Calculations on a neutral Ga monovacancy (site 3 of 5) in orthorhombic Al1 As2 Ga5 Sb4 (space group Pmm2) (24-atom cell) with GGA-PBEsol yield a computed highest occupied to lowest unoccupied eigenvalue gap of 0.000 eV.

Calculations on a neutral O interstitial in orthorhombic As1 In4 N1 P2 (space group Amm2) (32-atom cell) with HSE yield a computed highest occupied to lowest unoccupied eigenvalue gap of 0.182 eV.

With DD-RSH-CAM, we obtain for an Ag-for-Al substitution in ZnAl<sub>2</sub>O<sub>4</sub> spinel (1 in 8) a computed highest occupied to lowest unoccupied eigenvalue gap of 4.126 eV, a total spin magnetic moment of the cell of 2 μB and a maximum spin magnetic moment on a single atom of 0.921 μB.

Calculations on a Cu-for-Pd substitution in tetragonal lead palladium fluoride (PbPdF<sub>4</sub>) (space group I4/mcm) (1 in 4) with GGA-PBEsol yield a computed highest occupied to lowest unoccupied eigenvalue gap of 0.371 eV.

Calculations on Si incorporated on the N sublattice (SiN) in orthorhombic Li₇AuN₂ (space group No. 65) (1-in-12 replacement) with GGA-PBEsol yield a computed highest occupied to lowest unoccupied eigenvalue gap of 0.000 eV.

With rVV10, we obtain for P substituting for S (site 1 of 3) in HfPt2S3Se3 (space group P3m1) (1 in 12) (remark: doubtful: the moment doesn't fit the electron count, so bands are partly filled on this k-mesh) a computed highest occupied to lowest unoccupied eigenvalue gap of 0.000 eV.

With PBEsol0, we obtain for a neutral In monovacancy (site 5 of 7) in triclinic As1 Ga1 In7 Sb7 (space group P1) (48-atom cell) a computed highest occupied to lowest unoccupied eigenvalue gap of 0.000 eV.

With rev-vdW-DF2, we obtain for orthorhombic intermetallic CaCuBi (space group Pnma) a computed highest occupied to lowest unoccupied eigenvalue gap of 0.000 eV.